Relaxed structures from a DFT study of Ca on Al's site next to a vacancy of N in AlN (P63mc)

They can include metastable forms and reference structures, such as a clean host or a free molecule. Learned potentials proposed many of the starting structures, and made any amorphous part.

A periodic cell (Al149CaN149, charge +2), relaxed in r2SCAN:
299
Lattice="15.5355 0 0 -7.7677 13.4541 0 0 0 14.9367" pbc="T T T"
Al 3.121 1.816 0.001
Al 6.22 1.796 0
Al 7.768 4.478 0
Al 9.331 7.149 0.002
Al -3.101 7.171 0
Al 6.202 7.152 0.001
Al -4.643 9.856 0.001
Al -1.547 9.863 0
Al -3.08 12.561 0.002
Al 7.771 11.658 1.718
N 0.012 1.805 1.875
N 3.107 1.797 1.906
N 6.212 1.795 1.903
N 9.316 1.797 1.897
N 12.41 1.806 1.873
N -1.557 4.485 1.899
N 1.554 4.49 1.893
N 4.662 4.484 1.897
N 7.766 4.486 1.903
N 10.87 4.485 1.895
N -3.107 7.177 1.901
N -0.002 7.176 1.897
N 3.103 7.172 1.893
N 6.212 7.174 1.906
N 9.322 7.173 1.906
N 4.657 9.85 1.875
N 7.768 9.836 1.874
N -4.664 9.868 1.907
N -1.555 9.865 1.901
N 1.552 9.869 1.899
N -6.188 12.572 1.874
N -3.105 12.557 1.906
N -0.003 12.56 1.895
N 3.087 12.566 1.873
N 6.193 12.569 1.928
Al 1.546 0.915 2.465
Al 4.665 0.901 2.483
Al 7.77 0.897 2.487
Al 10.87 0.899 2.485
Al 13.972 0.966 2.481
Al 0.001 3.601 2.487
Al 3.104 3.601 2.477
Al 6.213 3.588 2.486
Al 9.322 3.586 2.487
Al 12.423 3.591 2.492
Al -1.551 6.278 2.488
Al 1.549 6.281 2.486
Al 4.647 6.274 2.477
Al 7.766 6.273 2.483
Al 10.884 6.269 2.48
Al -3.098 8.964 2.49
Al 0.002 8.967 2.488
Al 3.096 8.961 2.487
Al 6.194 8.967 2.465
Al 9.331 8.96 2.469
Al 4.596 11.634 2.481
Al -4.648 11.656 2.469
Al -1.541 11.656 2.48
Al 1.547 11.663 2.492
N 14.001 1.059 4.326
N 4.529 11.562 4.326
N 1.546 0.907 4.383
N 4.65 0.893 4.396
N 7.764 0.898 4.389
N 10.878 0.895 4.384
N 0.019 3.623 4.386
N 3.105 3.609 4.381
N 6.21 3.59 4.388
N 9.318 3.59 4.389
N 12.419 3.603 4.389
N -1.552 6.283 4.387
N 1.548 6.281 4.385
N 4.642 6.269 4.381
N 7.765 6.29 4.396
N 10.894 6.267 4.382
N 3.086 8.935 4.386
N 9.346 8.949 4.383
N -3.11 8.971 4.394
N -0.003 8.965 4.387
N 6.201 8.97 4.383
N -4.63 11.648 4.383
N -1.534 11.649 4.382
N 1.535 11.66 4.389
Ca 6.522 12.379 4.764
Al 6.224 1.799 4.981
Al 9.328 1.79 4.976
Al 12.438 1.797 4.974
Al -0.024 1.854 4.992
Al 3.137 1.859 4.978
Al -1.558 4.489 4.974
Al 1.552 4.507 4.984
Al 4.661 4.484 4.979
Al 7.768 4.473 4.981
Al 10.879 4.472 4.981
Al 6.172 7.117 4.978
Al 9.363 7.103 4.98
Al -3.094 7.17 4.98
Al -0.001 7.176 4.978
Al 3.087 7.165 4.984
Al -4.638 9.853 5.006
Al -1.542 9.857 4.98
Al 1.548 9.867 4.974
Al 4.596 9.856 4.992
Al 3.109 12.547 4.974
Al -3.023 12.557 4.979
Al 0.013 12.56 4.981
Al 7.78 9.376 5.156
Al -5.784 12.792 5.156
N 0.002 1.799 6.89
N 3.096 1.784 6.874
N 6.21 1.794 6.877
N 9.321 1.794 6.875
N 12.433 1.79 6.881
N -1.554 4.486 6.876
N 1.555 4.486 6.882
N 4.66 4.485 6.876
N 7.766 4.488 6.877
N 10.871 4.487 6.879
N -3.109 7.176 6.878
N -0.001 7.176 6.878
N 3.106 7.173 6.882
N 6.217 7.189 6.874
N 9.319 7.187 6.875
N -4.66 9.866 6.897
N -1.555 9.867 6.878
N 1.552 9.866 6.876
N 4.657 9.861 6.89
N 7.776 9.867 6.9
N -6.211 12.549 6.9
N -3.118 12.553 6.875
N -0.004 12.559 6.879
N 3.112 12.554 6.881
N 6.25 12.536 7.025
Al 1.535 0.936 7.521
Al 4.665 0.901 7.476
Al 7.771 0.898 7.468
Al 10.879 0.894 7.464
Al 13.978 0.881 7.483
Al -0.005 3.598 7.475
Al 3.104 3.596 7.475
Al 6.215 3.587 7.471
Al 9.322 3.584 7.468
Al 12.43 3.582 7.466
Al -1.551 6.276 7.468
Al 1.55 6.28 7.474
Al 4.652 6.276 7.475
Al 7.767 6.272 7.476
Al 10.884 6.27 7.476
Al -3.09 8.959 7.479
Al 0.003 8.968 7.468
Al 3.095 8.968 7.475
Al 6.171 8.966 7.521
Al 9.358 8.954 7.529
Al -4.629 11.635 7.529
Al -1.542 11.656 7.476
Al 1.559 11.662 7.466
Al 4.672 11.672 7.483
Al 7.761 11.664 7.56
N 1.553 0.888 9.401
N 4.659 0.896 9.369
N 7.765 0.898 9.366
N 10.873 0.898 9.366
N 13.984 0.906 9.399
N 0.002 3.59 9.372
N 3.107 3.585 9.368
N 6.213 3.588 9.367
N 9.319 3.589 9.366
N 12.427 3.591 9.366
N -1.555 6.28 9.366
N 1.553 6.279 9.37
N 4.663 6.279 9.368
N 7.767 6.28 9.369
N 10.873 6.281 9.369
N -3.108 8.97 9.374
N -0.002 8.969 9.366
N 3.105 8.966 9.372
N 6.222 8.973 9.401
N 9.32 8.968 9.405
N 7.796 11.643 9.436
N -4.66 11.661 9.405
N -1.557 11.66 9.369
N 1.549 11.659 9.366
N 4.653 11.653 9.399
Al -0.009 1.806 9.974
Al 3.116 1.8 9.97
Al 6.218 1.796 9.96
Al 9.32 1.794 9.953
Al 12.422 1.799 9.957
Al -1.557 4.487 9.956
Al 1.553 4.488 9.96
Al 4.662 4.484 9.96
Al 7.768 4.48 9.96
Al 10.873 4.482 9.955
Al -3.104 7.171 9.962
Al -0.001 7.176 9.958
Al 3.104 7.174 9.96
Al 6.213 7.165 9.97
Al 9.322 7.159 9.974
Al -4.648 9.859 9.985
Al -1.549 9.866 9.962
Al 1.55 9.868 9.956
Al 4.646 9.868 9.974
Al 7.771 9.86 10.018
Al -6.207 12.557 10.018
Al -3.093 12.564 9.974
Al 0.002 12.559 9.955
Al 3.099 12.56 9.957
Al 6.211 12.559 9.959
N 0.001 1.801 11.869
N 3.114 1.797 11.862
N 6.213 1.795 11.858
N 9.316 1.797 11.852
N 12.421 1.799 11.857
N -1.556 4.488 11.854
N 1.555 4.486 11.857
N 4.661 4.484 11.857
N 7.766 4.485 11.858
N 10.871 4.486 11.854
N -3.108 7.175 11.86
N -0.002 7.176 11.856
N 3.107 7.173 11.857
N 6.214 7.168 11.862
N 9.32 7.169 11.866
N -4.655 9.863 11.874
N -1.554 9.867 11.86
N 1.55 9.866 11.854
N 4.655 9.861 11.869
N 7.769 9.87 11.928
N -6.217 12.554 11.928
N -3.102 12.561 11.866
N -0.003 12.56 11.854
N 3.099 12.561 11.857
N 6.222 12.553 11.896
Al 1.558 0.924 12.445
Al 7.768 0.898 12.444
Al 10.866 0.902 12.438
Al 13.974 0.914 12.434
Al -0.003 3.602 12.445
Al 3.108 3.595 12.447
Al 6.214 3.587 12.447
Al 9.32 3.587 12.444
Al 12.425 3.594 12.44
Al -1.552 6.279 12.446
Al 1.55 6.28 12.444
Al 4.654 6.274 12.447
Al 10.879 6.271 12.449
Al 0.001 8.968 12.446
Al 3.094 8.964 12.445
Al 6.193 8.952 12.445
Al -1.545 11.659 12.449
Al 1.546 11.659 12.44
Al 4.642 11.658 12.434
Al 4.667 0.902 12.453
Al 7.766 6.27 12.453
Al -3.095 8.962 12.454
Al 9.34 8.952 12.452
Al -4.636 11.653 12.452
Al 7.759 11.665 12.492
N 1.563 0.927 14.34
N 7.765 0.898 14.345
N 10.867 0.901 14.335
N 13.973 0.922 14.339
N -0.002 3.6 14.341
N 3.107 3.595 14.347
N 6.213 3.588 14.348
N 9.319 3.589 14.345
N 12.426 3.6 14.337
N -1.553 6.28 14.346
N 1.55 6.281 14.342
N 4.654 6.274 14.347
N 10.88 6.275 14.349
N 6.192 8.946 14.34
N 9.343 8.949 14.349
N -0.002 8.968 14.346
N 3.095 8.965 14.341
N -4.632 11.651 14.349
N -1.548 11.657 14.349
N 1.542 11.656 14.337
N 4.634 11.655 14.339
N 4.661 0.898 14.355
N 7.766 6.277 14.355
N -3.102 8.966 14.352
N 7.761 11.664 14.535
Al -0.002 1.818 14.922
Al 9.317 1.796 14.934
Al 12.405 1.818 14.922
Al -1.557 4.49 14.934
Al 1.551 4.493 14.931
Al 4.661 4.484 14.933
Al 10.874 4.482 14.933
Al -0.001 7.176 14.934
Al 3.098 7.173 14.931
Al 7.764 9.754 14.871
Al 1.546 9.867 14.934
Al 4.639 9.855 14.922
Al -6.119 12.616 14.871
Al 0.002 12.559 14.933
Al 3.075 12.565 14.922
Al 6.107 12.619 14.901

A periodic cell (Al149CaN149, charge +1, net moment 1 μB), relaxed in r2SCAN:
299
Lattice="15.5355 0 0 -7.7677 13.4541 0 0 0 14.9367" pbc="T T T"
Al 3.117 1.81 0.003
Al 6.216 1.796 0.001
Al 9.315 1.797 -0.001
Al -1.557 4.488 0
Al 4.659 4.485 0.001
Al 7.766 4.481 0.001
Al -3.103 7.171 0
Al -0.001 7.175 -0.001
Al 6.204 7.158 0.003
Al 9.328 7.155 0
Al -1.548 9.865 0
Al 1.548 9.867 0
Al -3.087 12.56 0
N 0.014 1.805 1.872
N 3.105 1.794 1.907
N 6.21 1.796 1.902
N 9.312 1.799 1.898
N 12.404 1.81 1.87
N -1.557 4.483 1.9
N 1.556 4.488 1.895
N 4.659 4.485 1.901
N 7.763 4.487 1.902
N 10.867 4.488 1.896
N -3.108 7.175 1.901
N -0.001 7.175 1.899
N 3.105 7.171 1.895
N 6.212 7.176 1.907
N 9.322 7.171 1.901
N 4.658 9.848 1.872
N 7.773 9.826 1.868
N -4.659 9.865 1.899
N -1.554 9.866 1.901
N 1.553 9.869 1.9
Al 7.781 11.652 1.865
N -6.177 12.572 1.869
N -3.104 12.558 1.901
N -0.007 12.561 1.896
N 3.081 12.57 1.87
N 6.192 12.57 1.941
Al 1.545 0.91 2.477
Al 4.662 0.899 2.489
Al 7.765 0.898 2.49
Al 10.867 0.901 2.486
Al 13.969 0.974 2.48
Al 0.002 3.598 2.49
Al 3.104 3.594 2.488
Al 6.212 3.588 2.489
Al 9.318 3.588 2.49
Al 12.419 3.594 2.494
Al -1.552 6.277 2.49
Al 1.552 6.279 2.489
Al 4.653 6.277 2.488
Al 7.766 6.275 2.489
Al 10.879 6.273 2.488
Al -3.097 8.963 2.49
Al 0.002 8.968 2.49
Al 3.098 8.961 2.49
Al 6.198 8.969 2.477
Al 9.338 8.956 2.477
Al 4.586 11.632 2.48
Al -4.641 11.652 2.477
Al -1.547 11.659 2.488
Al 1.543 11.664 2.494
N 13.985 1.108 4.316
N 4.479 11.551 4.316
N 1.533 0.875 4.389
N 4.653 0.894 4.394
N 7.759 0.9 4.39
N 10.87 0.899 4.386
N 0.022 3.626 4.388
N 3.105 3.588 4.39
N 6.21 3.59 4.39
N 9.314 3.592 4.39
N 12.408 3.619 4.39
N -1.552 6.282 4.389
N 1.553 6.278 4.388
N 4.658 6.279 4.39
N 7.766 6.286 4.394
N 10.88 6.279 4.388
N 3.084 8.93 4.388
N 9.355 8.945 4.381
N -3.101 8.966 4.391
N -0.003 8.965 4.389
N 6.223 8.997 4.389
N -4.623 11.642 4.381
N -1.552 11.655 4.388
N 1.515 11.661 4.39
Ca 6.43 12.432 4.796
Al -0.019 1.85 4.987
Al 3.114 1.81 4.985
Al 6.215 1.799 4.981
Al 9.321 1.794 4.978
Al 12.426 1.817 4.976
Al -1.558 4.488 4.975
Al 1.558 4.5 4.987
Al 4.661 4.484 4.981
Al 7.763 4.481 4.981
Al 10.867 4.487 4.984
Al 9.339 7.137 4.987
Al -3.1 7.169 4.981
Al 0.001 7.174 4.979
Al 3.095 7.163 4.987
Al 6.203 7.161 4.985
Al -4.635 9.851 4.995
Al -1.545 9.862 4.981
Al 1.548 9.867 4.975
Al 4.602 9.854 4.987
Al 3.085 12.547 4.976
Al -3.066 12.56 4.987
Al -0.006 12.562 4.984
Al 7.816 9.659 5.057
Al -6.011 12.618 5.058
N 0.001 1.797 6.888
N 3.099 1.788 6.881
N 6.209 1.795 6.879
N 9.318 1.795 6.879
N 12.428 1.795 6.884
N -1.555 4.485 6.878
N 1.555 4.486 6.885
N 4.659 4.485 6.879
N 7.764 4.488 6.879
N 10.869 4.488 6.883
N -3.108 7.175 6.88
N 0 7.175 6.879
N 3.106 7.172 6.885
N 6.214 7.185 6.881
N 9.321 7.18 6.883
N -4.659 9.865 6.89
N -1.554 9.867 6.88
N 1.553 9.866 6.878
N 4.658 9.863 6.888
N 7.778 9.865 6.898
N -6.209 12.548 6.898
N -3.111 12.554 6.883
N -0.006 12.559 6.883
N 3.106 12.556 6.884
N 6.236 12.544 7.057
Al 1.542 0.914 7.495
Al 4.661 0.899 7.474
Al 7.767 0.899 7.469
Al 10.876 0.895 7.466
Al 13.977 0.888 7.491
Al -0.003 3.593 7.474
Al 3.105 3.591 7.473
Al 6.213 3.588 7.471
Al 9.319 3.586 7.469
Al 12.427 3.586 7.468
Al -1.552 6.276 7.468
Al 1.551 6.279 7.474
Al 4.656 6.278 7.473
Al 7.766 6.276 7.474
Al 10.879 6.274 7.475
Al -3.096 8.962 7.476
Al 0.002 8.968 7.468
Al 3.1 8.968 7.474
Al 6.193 8.97 7.495
Al 9.342 8.958 7.506
Al -4.641 11.647 7.506
Al -1.548 11.658 7.475
Al 1.554 11.662 7.468
Al 4.665 11.668 7.491
Al 7.766 11.66 7.546
N 1.552 0.889 9.39
N 4.659 0.897 9.37
N 7.764 0.898 9.368
N 10.872 0.898 9.37
N 13.981 0.913 9.404
N 0.001 3.591 9.372
N 3.107 3.586 9.369
N 6.212 3.588 9.369
N 9.317 3.59 9.368
N 12.425 3.593 9.369
N -1.554 6.28 9.367
N 1.552 6.279 9.371
N 4.661 6.279 9.369
N 7.767 6.279 9.37
N 10.874 6.281 9.371
N -3.107 8.969 9.372
N -0.002 8.969 9.367
N 3.104 8.966 9.373
N 6.22 8.974 9.39
N 9.321 8.968 9.394
N 7.794 11.644 9.431
N -4.66 11.661 9.394
N -1.556 11.659 9.371
N 1.547 11.659 9.369
N 4.646 11.652 9.404
Al 6.211 12.558 9.947
Al -0.005 1.803 9.97
Al 3.111 1.797 9.963
Al 6.215 1.796 9.959
Al 9.318 1.795 9.954
Al 12.421 1.8 9.961
Al -1.556 4.487 9.956
Al 1.553 4.487 9.959
Al 4.66 4.484 9.959
Al 7.766 4.482 9.959
Al 10.872 4.484 9.956
Al -3.105 7.172 9.96
Al -0.001 7.176 9.958
Al 3.104 7.174 9.959
Al 6.213 7.169 9.962
Al 9.321 7.164 9.966
Al -4.652 9.861 9.973
Al -1.55 9.865 9.96
Al 1.55 9.867 9.956
Al 4.65 9.865 9.97
Al 7.771 9.861 10.003
Al -6.208 12.556 10.003
Al -3.098 12.562 9.966
Al -0.001 12.559 9.956
Al 3.097 12.559 9.961
N 0.001 1.8 11.868
N 3.112 1.797 11.859
N 6.212 1.796 11.859
N 9.314 1.797 11.853
N 12.42 1.799 11.861
N -1.556 4.488 11.855
N 1.555 4.486 11.858
N 4.66 4.484 11.858
N 7.765 4.485 11.859
N 10.87 4.486 11.855
N -3.108 7.175 11.859
N -0.002 7.176 11.857
N 3.106 7.173 11.858
N 6.213 7.169 11.859
N 9.32 7.17 11.862
N -4.656 9.863 11.867
N -1.554 9.867 11.859
N 1.549 9.866 11.855
N 4.655 9.861 11.868
N 7.768 9.869 11.914
N -6.217 12.554 11.914
N -3.104 12.56 11.862
N -0.004 12.56 11.855
N 3.098 12.56 11.861
N 6.22 12.553 11.885
Al 1.558 0.917 12.444
Al 7.766 0.898 12.445
Al 10.865 0.902 12.44
Al 13.975 0.908 12.435
Al -0.002 3.599 12.445
Al 3.107 3.593 12.447
Al 6.213 3.588 12.448
Al 9.318 3.588 12.445
Al 12.425 3.594 12.441
Al -1.553 6.278 12.447
Al 1.551 6.279 12.445
Al 4.656 6.275 12.447
Al 10.877 6.274 12.447
Al 0 8.968 12.447
Al 3.096 8.965 12.445
Al 6.198 8.955 12.444
Al 9.336 8.955 12.447
Al -4.642 11.654 12.447
Al -1.548 11.66 12.447
Al 1.546 11.659 12.441
Al 4.647 11.66 12.435
Al 4.664 0.901 12.45
Al 7.765 6.273 12.45
Al -3.098 8.964 12.45
Al 7.759 11.665 12.484
N 1.562 0.92 14.338
N 7.763 0.898 14.345
N 10.865 0.902 14.335
N 13.973 0.914 14.343
N -0.002 3.598 14.341
N 3.107 3.593 14.348
N 6.212 3.589 14.349
N 9.318 3.59 14.345
N 12.425 3.6 14.338
N -1.553 6.28 14.347
N 1.551 6.28 14.344
N 4.656 6.275 14.347
N 10.878 6.276 14.346
N -3.102 8.966 14.35
N -0.001 8.968 14.347
N 3.096 8.965 14.341
N 6.198 8.95 14.338
N 9.34 8.953 14.344
N -4.637 11.651 14.344
N -1.551 11.658 14.346
N 1.541 11.656 14.338
N 4.641 11.658 14.343
N 4.659 0.898 14.352
N 7.765 6.278 14.352
N 7.762 11.663 14.5
Al 0 1.812 14.921
Al 12.406 1.814 14.921
Al 1.552 4.491 14.934
Al 10.872 4.484 14.935
Al 3.101 7.173 14.934
Al 7.766 9.779 14.879
Al -4.646 9.857 14.934
Al 4.644 9.856 14.921
Al -6.14 12.602 14.879
Al -0.001 12.559 14.935
Al 3.078 12.566 14.921
Al 6.133 12.603 14.915

A periodic cell (Al149CaN149), relaxed in r2SCAN:
299
Lattice="15.5355 0 0 -7.7677 13.4541 0 0 0 14.9367" pbc="T T T"
Al 3.111 1.796 0.002
Al 6.215 1.794 0.001
Al 9.319 1.795 0.002
Al -1.554 4.484 0.002
Al 1.554 4.486 -0.001
Al 4.66 4.485 0.001
Al 7.767 4.483 0.001
Al 10.875 4.483 -0.001
Al -3.104 7.171 -0.001
Al 0.002 7.174 0
Al 3.106 7.174 -0.001
Al 6.214 7.171 0.003
Al -1.549 9.865 -0.001
Al 1.554 9.867 0.002
Al 0.001 12.558 -0.001
Al 6.212 12.558 0.031
N 0.018 1.805 1.875
N 3.108 1.793 1.905
N 6.212 1.795 1.901
N 9.315 1.797 1.901
N 12.409 1.804 1.874
N -1.554 4.482 1.902
N 1.558 4.487 1.896
N 4.66 4.485 1.902
N 7.765 4.485 1.901
N 10.87 4.485 1.896
N -3.105 7.171 1.899
N 0.002 7.174 1.9
N 3.107 7.17 1.896
N 6.216 7.175 1.905
N 9.325 7.165 1.895
N 4.66 9.845 1.875
N 7.784 9.838 1.887
N -4.65 9.86 1.895
N -1.549 9.866 1.899
N 1.555 9.868 1.902
N -6.182 12.557 1.887
N -3.096 12.559 1.895
N -0.003 12.56 1.896
N 3.089 12.568 1.874
N 6.233 12.546 1.991
Al 7.831 11.624 2.394
Al 1.549 0.902 2.48
Al 4.663 0.897 2.489
Al 7.766 0.898 2.491
Al 10.872 0.898 2.489
Al 13.978 0.961 2.486
Al 0.005 3.594 2.492
Al 3.106 3.589 2.49
Al 6.213 3.588 2.489
Al 9.319 3.588 2.491
Al 12.422 3.59 2.495
Al -1.55 6.275 2.491
Al 1.555 6.277 2.49
Al 4.658 6.278 2.49
Al 7.768 6.276 2.489
Al 10.879 6.272 2.489
Al 9.345 8.948 2.476
Al -3.095 8.962 2.488
Al 0.004 8.968 2.491
Al 3.104 8.962 2.492
Al 6.207 8.97 2.48
Al 4.602 11.631 2.486
Al -4.631 11.65 2.476
Al -1.546 11.659 2.489
Al 1.548 11.664 2.495
N 13.977 1.144 4.317
N 4.444 11.541 4.317
N 1.529 0.869 4.387
N 4.654 0.895 4.391
N 7.758 0.901 4.392
N 10.867 0.901 4.391
N 0.024 3.633 4.389
N 3.106 3.583 4.392
N 6.21 3.59 4.39
N 9.312 3.594 4.392
N 12.401 3.632 4.391
N -1.552 6.283 4.39
N 1.555 6.278 4.39
N 4.664 6.281 4.392
N 7.766 6.285 4.391
N 10.874 6.284 4.389
N 3.08 8.926 4.389
N 9.358 8.945 4.376
N -3.095 8.962 4.387
N -0.003 8.965 4.39
N 6.226 9.004 4.387
N -4.621 11.64 4.376
N -1.559 11.658 4.389
N 1.501 11.661 4.391
Ca 6.334 12.488 4.882
Al 3.1 1.789 4.98
Al 6.209 1.798 4.98
Al 9.317 1.796 4.98
Al 12.418 1.835 4.978
Al -0.011 1.85 4.979
Al -1.557 4.488 4.975
Al 1.562 4.498 4.986
Al 4.661 4.484 4.981
Al 7.761 4.486 4.98
Al 10.861 4.497 4.985
Al -3.103 7.17 4.979
Al 0.002 7.174 4.979
Al 3.099 7.161 4.986
Al 6.215 7.184 4.98
Al 9.328 7.159 4.983
Al 4.606 9.847 4.979
Al 7.831 9.819 4.964
Al -4.635 9.851 4.979
Al -1.547 9.865 4.979
Al 1.549 9.867 4.975
Al -6.142 12.525 4.964
Al 3.066 12.545 4.978
Al -3.09 12.559 4.983
Al -0.018 12.562 4.985
N -0.004 1.8 6.884
N 3.098 1.789 6.878
N 6.207 1.796 6.88
N 9.315 1.797 6.882
N 12.421 1.802 6.887
N -1.556 4.486 6.88
N 1.555 4.487 6.886
N 4.658 4.486 6.88
N 7.762 4.489 6.88
N 10.866 4.492 6.885
N -3.109 7.176 6.88
N 0 7.175 6.88
N 3.106 7.172 6.886
N 6.214 7.185 6.878
N 9.319 7.18 6.88
N -4.658 9.865 6.877
N -1.555 9.867 6.88
N 1.551 9.867 6.88
N 4.653 9.866 6.884
N 7.773 9.883 6.861
N -6.226 12.544 6.861
N -3.113 12.556 6.88
N -0.011 12.561 6.885
N 3.097 12.559 6.887
N 6.217 12.555 7.119
Al 1.539 0.897 7.467
Al 4.656 0.898 7.47
Al 7.764 0.9 7.47
Al 10.874 0.897 7.471
Al 13.973 0.905 7.508
Al -0.002 3.591 7.474
Al 3.104 3.587 7.47
Al 6.211 3.589 7.47
Al 9.317 3.589 7.47
Al 12.423 3.591 7.471
Al -1.553 6.278 7.468
Al 1.552 6.279 7.474
Al 4.659 6.281 7.47
Al 7.764 6.282 7.47
Al 10.874 6.281 7.473
Al -3.103 8.967 7.471
Al 0.001 8.969 7.468
Al 3.103 8.969 7.474
Al 6.207 8.981 7.467
Al 9.326 8.971 7.473
Al -4.66 11.655 7.473
Al -1.556 11.659 7.473
Al 1.548 11.663 7.471
Al 4.649 11.663 7.508
Al 7.767 11.661 7.538
N 1.55 0.891 9.371
N 4.658 0.897 9.369
N 7.763 0.899 9.37
N 10.872 0.898 9.377
N 13.979 0.928 9.411
N 0.002 3.592 9.374
N 3.107 3.586 9.369
N 6.212 3.589 9.369
N 9.317 3.591 9.37
N 12.423 3.595 9.373
N -1.555 6.28 9.368
N 1.552 6.279 9.373
N 4.661 6.279 9.369
N 7.766 6.28 9.369
N 10.873 6.282 9.371
N -3.108 8.97 9.369
N -0.002 8.969 9.368
N 3.104 8.965 9.374
N 6.218 8.975 9.371
N 9.32 8.969 9.371
N 4.632 11.647 9.411
N 7.795 11.644 9.422
N -4.661 11.661 9.371
N -1.558 11.66 9.371
N 1.544 11.66 9.373
Al 6.208 12.56 9.925
Al 0 1.801 9.973
Al 3.105 1.793 9.957
Al 6.212 1.795 9.959
Al 9.318 1.796 9.957
Al 12.422 1.803 9.973
Al -1.555 4.486 9.958
Al 1.554 4.486 9.959
Al 4.66 4.485 9.959
Al 7.765 4.485 9.959
Al 10.871 4.487 9.958
Al -3.107 7.175 9.959
Al -0.001 7.176 9.959
Al 3.105 7.174 9.959
Al 6.213 7.177 9.957
Al 9.32 7.174 9.959
Al -4.66 9.866 9.96
Al -1.553 9.866 9.959
Al 1.551 9.867 9.958
Al 4.654 9.863 9.973
Al 7.771 9.859 9.985
Al -6.206 12.558 9.985
Al -3.106 12.559 9.959
Al -0.004 12.559 9.958
Al 3.096 12.558 9.973
N 0.004 1.796 11.873
N 3.108 1.795 11.857
N 6.212 1.795 11.858
N 9.316 1.797 11.856
N 12.424 1.797 11.872
N -1.554 4.486 11.857
N 1.555 4.485 11.858
N 4.66 4.485 11.858
N 7.765 4.486 11.858
N 10.872 4.486 11.857
N -3.107 7.175 11.858
N 0 7.176 11.858
N 3.107 7.174 11.858
N 6.214 7.174 11.857
N 9.321 7.174 11.859
N -4.659 9.865 11.859
N -1.553 9.866 11.858
N 1.552 9.865 11.857
N 4.661 9.861 11.873
N 7.77 9.861 11.881
N -6.209 12.558 11.881
N -3.106 12.558 11.859
N -0.003 12.559 11.857
N 3.102 12.559 11.872
N 6.215 12.556 11.853
Al 4.661 0.898 12.447
Al 7.766 0.898 12.447
Al 10.868 0.901 12.447
Al 13.98 0.891 12.446
Al 0 3.592 12.448
Al 3.107 3.588 12.447
Al 6.213 3.588 12.448
Al 9.319 3.588 12.447
Al 12.427 3.592 12.447
Al -1.553 6.278 12.448
Al 1.553 6.278 12.447
Al 4.66 6.278 12.447
Al 7.766 6.277 12.447
Al 10.876 6.277 12.446
Al -3.103 8.967 12.446
Al 0.001 8.968 12.448
Al 3.103 8.967 12.448
Al -1.552 11.66 12.446
Al 1.549 11.659 12.447
Al 4.664 11.664 12.446
Al 1.558 0.902 12.452
Al 6.212 8.963 12.452
Al 9.327 8.964 12.45
Al -4.654 11.657 12.45
Al 7.761 11.664 12.45
N 1.561 0.899 14.347
N 4.661 0.897 14.348
N 7.766 0.898 14.346
N 10.867 0.901 14.34
N 0 3.593 14.344
N 3.108 3.587 14.347
N 6.213 3.588 14.348
N 9.319 3.589 14.346
N 12.429 3.593 14.343
N -1.552 6.278 14.348
N 1.554 6.278 14.345
N 4.661 6.278 14.347
N 7.767 6.278 14.348
N 10.877 6.277 14.345
N -3.101 8.966 14.346
N 0.002 8.968 14.348
N 3.103 8.966 14.344
N 6.216 8.962 14.347
N 9.331 8.963 14.348
N -4.651 11.655 14.348
N -1.551 11.658 14.345
N 1.549 11.657 14.343
N 13.982 0.889 14.36
N 4.667 11.664 14.36
N 7.767 11.66 14.371
Al 0.004 1.8 14.926
Al 12.419 1.798 14.925
Al 9.325 7.167 14.933
Al -4.651 9.86 14.932
Al 4.658 9.859 14.926
Al 7.772 9.851 14.914
Al -6.199 12.561 14.914
Al -3.098 12.558 14.933
Al 3.099 12.563 14.925
